* amorphous InGaZnO4 of low density (5.24 g/cm³), O atom (bonded to 1 In and 2 Ga; 3.26 Å from the defect) at an O vacancy (charge +2; the missing O was bonded to 2 Ga and 2 Zn; nearest metals Zn at 1.8 Å, Zn at 2.5 Å, Ga at 2.5 Å, Ga at 2.6 Å and Zn at 3.5 Å): HSE06 on r²SCAN geometries (remark: such values missed their lab check; a learned potential made the glass; includes a lasting rearrangement of the glass) ¹⁷O quadrupolar coupling constant C_Q 5.71 MHz